{"formula": "Cu2O(100) surface bearing 5.6 bridging OH groups per nm², representing the native oxide of copper", "case": "tricarbonyl(trimethylenemethane)ruthenium adsorbed on a full inhibitor layer of 3-hexyne (bound by hexyne + H* → C6H11*; 2.8 per nm²), less one molecule per cell,, 1.43 nm² cell", "xc": "transition-state theory on r2SCAN+rVV10", "remark": "not checked against measurements; with estimated vibrations", "Arrhenius activation energy Ea,des for desorption of the intact molecule, T = 250 °C [eV]": 0.72, "base-10 logarithm of the Arrhenius A factor for non-dissociative desorption in s⁻¹ at 250 °C": 17.6, "decadic logarithm of the molecular desorption rate constant in s⁻¹ at 150 °C": 9.0, "decadic logarithm of the molecular desorption rate constant in s⁻¹ at 250 °C": 10.6, "decadic logarithm of the molecular desorption rate constant in s⁻¹ at 350 °C": 11.7}
{"formula": "Ta(CH3)2* → Ta(CH3)* + CH3* on Si-terminated TaSi2(10-12)", "xc": "rev-vdW-DF2", "Ta–C distance in the transition state, breaking bond [Å]": 2.26, "magnitude of the TS imaginary frequency with the slab atoms held fixed [cm-1]": 39, "Bader charge on the adsorbate in the transition state (net) [e]": 0.49, "ΔE_ZPE‡ for the forward reaction [eV]": 0.00}
{"formula": "MgO", "sg": "Fm-3m", "case": "B on Mg's site next to F on O's site, charge +1, Cs symmetry, local vibrational mode: the 2nd highest of 3", "xc": "r²SCAN", "fraction of the mode's kinetic energy localized on the defect's B atom": 0.62, "fractional contribution to the mode's kinetic energy from the larger contributor of 2 oxygen atoms 1.55 Å from the defect's boron": 0.09, "proportion of the vibrational mode's kinetic energy carried by an O neighbour 1.55 Å away from the B of the defect (lesser share of 2 such neighbours)": 0.08, "mode kinetic energy fraction on O at 1.52 Å from the defect's B": 0.04, "angular deviation from ⟨110⟩ of the motion of the boron atom in the defect [degrees]": 6}
{"formula": "one N atom replacing one O atom in a-InGaZnO4 at a reduced density of 5.24 g/cm³", "case": "at an O site originally bonded to Zn at 1.99 Å, Zn at 2.00 Å, In at 2.05 Å, In at 2.16 Å, Fermi level at the conduction band minimum, against ½N2 and ½O2", "xc": "HISS", "remark": "a learned potential made the glass; not checked against measurements, and a related check on crystals missed; a single hole may be bound too weakly; one site in one model", "E_f (q = 0) [eV]": 5.08}
{"formula": "amorphous 3:1:1 indium-gallium-zinc oxide", "case": "Ga atom (bonded to 4 O at 1.79 to 1.87 Å), defect-free, quenched sample 4", "xc": "HSE06 on r2SCAN geometries", "remark": "such values missed their lab check; a learned potential made the glass", "⁷¹Ga quadrupolar coupling constant C_Q [MHz]": -18.9}
{"formula": "bare W(110) versus amorphous Si3N4 with 4.3 NH2 and 4.3 NH per nm²", "case": "initial uptake of WCl5 after the inhibitor acetylacetone (enol) (100 Pa; a layer with a one-molecule gap in each cell wherever it stays), precursor at 10 Pa", "xc": "transition-state theory on optB88-vdW//r2SCAN+rVV10 (no better than guessing on published processes)", "remark": "r2SCAN+rVV10 missed its lab check on sticking probabilities; first steps on ideal surfaces, not a film's selectivity; one patch of a glass that a learned potential made; the limits are for a further step that takes 1 s or no time; the slab has a lower form; this approach missed its lab check on selectivity; uptake on W(110) may be too high", "lower bound on log10(r_uptake on W(110) / r_uptake on Si3N4) at 250 °C": 0.0, "upper limit of log10 of the uptake rate on W(110) over that on Si3N4 at 250 °C": 7.6}
{"formula": "monoclinic ZrO2", "sg": "P21/c", "case": "As on O's site, charge 0, spin 1/2, on the O site with 3 Zr at a mean 2.09 Å, about C1 symmetry, nucleus: Zr with 6 O at 2.03 to 2.27 Å and 1 As at 2.83 Å, 2.83 Å from the atom with the most spin", "xc": "r2SCAN on HSE06 geometries", "remark": "this charge is never the stable one; the isotropic part is numerically unsure by about 3 MHz; the isotropic part lacks core polarization; in a test radical the isotropic part was over 25% off the all-electron value", "⁹¹Zr Fermi contact term A_iso [MHz]": -13.4}
{"formula": "dissociation of adsorbed CNH into adsorbed CN and H on Mo/N-terminated β-Mo2N(001)", "xc": "r2SCAN+rVV10//rev-vdW-DF2", "remark": "not checked against measurements; the program warned about an electronic state", "reaction energy for separately adsorbed reactants and products [eV]": -0.29}
{"formula": "amorphous 2:1:2 indium-gallium-zinc oxide", "case": "O atom (bonded to 1 In and 3 Zn; 3.73 Å from the defect) at interstitial H (charge +1; as a hydroxyl; nearest metals Ga at 2.3 Å, Ga at 2.3 Å, Zn at 2.7 Å, In at 2.8 Å and Zn at 3.0 Å)", "xc": "HSE06 on r2SCAN geometries", "remark": "such values missed their lab check; a learned potential made the glass", "¹⁷O quadrupolar coupling constant C_Q [MHz]": -3.71}
{"formula": "C", "sg": "Fd-3m", "case": "interstitial Si, neutral, 2 unpaired electrons, 1e20 defects/cm³", "xc": "r2SCAN + T-matrix and Boltzmann transport", "remark": "this method missed its lab check; leaves out scattering by the defect's spin or reorientation", "lattice thermal conductivity κL at 200 K [W/m-K]": 1010, "lattice thermal conductivity κL at 400 K [W/m-K]": 428, "lattice thermal conductivity κL at 600 K [W/m-K]": 361}
{"formula": "P-doped m-Hf0.5Zr0.5O2 (space group P21/c), 12.5% P and 3.12% charge-compensating vacancies on the cation sites", "case": "stress-free, one quasi-random Zr14Hf13P4O64 cell", "xc": "r2SCAN+rVV10", "ρ [g/cm3]": 7.177, "effective polar phonon frequency ω_eff [cm-1]": 331}
{"formula": "bare NiAl(110)", "case": "I atom (bonded to 2 Ni and 2 Al of the surface) of reacted TiI4 (split into I3Ti (on Ni) and I (on Al and Ni)), coverage 1.08 per nm²", "xc": "PBEsol ΔSCF on r2SCAN+rVV10 geometries", "remark": "its lab check passed, but had no case like this; other products may be lower", "BE(I 3d5/2) relative to the Fermi edge with single-line experimental calibration [eV]": 619.96}